Calculated properties

Crystal, Space group, System, Method, Calculated band gap [eV]
orthorhombic Sn3RbAs3, "Pnma, #62", -, DD-RSH-CAM with spin-orbit coupling, 1.23
trigonal cadmium metaarsenate, "P-31m, #162", -, HSE06, 4.20
rhombohedral AlSiSe3, "R-3, #148", -, DD-r2SCANH with spin-orbit coupling, 3.04
monoclinic Mg3Te2Se, "Cc, #9", start: r²SCAN, GW (G0W0@r2SCAN), 4.05